Simulation summary

## Cs$_{2}$TeO$_{4}$ (cesium tellurate) in I$\bar{4}$2m, no. 121, at the lattice parameters of Rb$_{2}$TeO$_{4}$
HSE results
computed band gap: 5.0 eV